{"formula": "m-hafnium oxide", "case": "C replacing O, oxygen site having 3 hafnium neighbours, mean distance 2.08 Å, excess of spin-up over spin-down worth 0 μB at charge +4 and 1 μB at charge +3, charge +4 relaxed to a metastable form", "xc": "DD-r2SCAN", "remark": "it has rearranged away from the named sites; such values missed their lab check", "0 K emission peak width (FWHM) for capture of a CBM electron by the +4 charge state [eV]": 0.56}